First-principles data

* gas-phase reaction Sb(OH) → Sb + OH: PBE0-D3(BJ) (remark: not checked against measurements) ΔH_diss(298 K) of the bond 295.1 kJ/mol, reaction entropy at 298 K and 1 bar 101 J/(mol K)
* InGaZnO4 [P2/m], Tc on Ga's site, with its cations ordered, net spin 3 μB at charge +1 and 4 μB at charge 0: DD-r2SCAN charge-state transition level (+1/0) referenced to the VBM 3.10 eV, charge-state transition level (+1/0) under the CBM 0.98 eV
* the gas-phase reaction Si(CH3)2(N(CH3)2)2 + SiF(OSiH3)3 → SiF(CH3)2(N(CH3)2) + Si(OSiH3)3(N(CH3)2), second reactant: a molecular model of a fluoride; surface modeled: silica: ωB97M-V//ωB97X-D3(BJ) Eckart tunneling correction factor for the highest transition state at 100 °C 1, Eckart tunneling correction factor for the highest transition state at 200 °C 1, Eckart tunneling correction factor for the highest transition state at 300 °C 1, Eckart tunneling correction factor for the highest transition state at 400 °C 1
* interstitial N2 molecule in 2:1:2 amorphous In-Ga-Zn oxide (ratio In:Ga:Zn), Fermi level at the CBM, referenced to gas-phase N2: DFT-HSE06 (remark: a learned potential made the glass; not checked against measurements; without dispersion) site-to-site standard deviation of the formation energy E_f in the 0 charge state (sites beside voids) 0.50 eV
* (Ca, Zr)-codoped w-GaN with Ca on 25% and Zr on 25% of cation sites, stress-free, Ga24Ca12Zr12N48 SQS supercell, one configuration, monodomain: r2SCAN+rVV10 (remark: not checked against measurements) elastic constant C11 209 GPa, elastic constant C12 125 GPa, elastic constant C13 108 GPa, elastic constant C33 143 GPa, elastic constant C44 62 GPa
* amorphous Si3N4 with 4.3 NH2 and 4.3 NH per nm², reaction N-H* + Mo(NMe2)4 → N-Mo(NMe2)3* + HNMe2 (Mo(NMe2)4 = tetrakis(dimethylamido)molybdenum), 1.16 nm² cell: HSE06-D3(BJ)//r2SCAN+rVV10 (remark: r2SCAN+rVV10 missed its lab check on barriers; its edge-sharing tetrahedra may be unusually reactive; one patch of a glass that a learned potential made; the slab has a lower form) apparent barrier (transition state vs. separated reactants) -0.20 eV
* rutile TiO2 with 1 Ti replaced by Sn in a supercell of 8 formula units, stress-free, space group C2/m, the ideal rutile cell's axes a ≤ b, single domain at 0 K and fixed strain: DFT-PBEsol (remark: the same calculation in r2SCAN+rVV10 missed its lab check; undoped rutile TiO2 comes out much too soft) dielectric constant along c between fields of ±1 MV/cm 215, c-axis induced polarization at E = 1 MV/cm 18.93 μC/cm², W_st (1 MV/cm, E ∥ c) 8.21 J/cm³
* ZrP [Fm-3m], r2SCAN structure: r2SCAN with spin–orbit coupling areal ballistic conductance for transport normal to the (001) plane 0.698 ×10¹⁵ S/m², areal ballistic conductance for transport normal to the (110) plane 0.795 ×10¹⁵ S/m², areal ballistic conductance for transport normal to the (111) plane 0.837 ×10¹⁵ S/m²